Calculations on adsorbed K atom (K_ad) on free-standing monolayer 1T-PtSe2 with hybrid DFT (HSE06) (remark: such sites, shapes and spins missed their lab check) yield a total magnetic moment (spin only) in charge state +1 of 0.0 μB, a d_min(K–Se) in charge state +1 of 3.40 Å, a height of potassium above the surface atomic plane of the 2D layer (charge state +1) of 2.65 Å, a q_Bader(K), charge state +1 of 0.91 e, a total magnetic moment (spin only) in charge state 0 of 1 μB and a d_min(K–Se) in charge state 0 of 3.28 Å.
With r2SCAN+rVV10, we obtain for lone iridium atom on a free-standing one-layer 1T-SnS2 membrane with one missing S atom in the top face (where it lands from above) a total spin moment M_tot of 1 μB.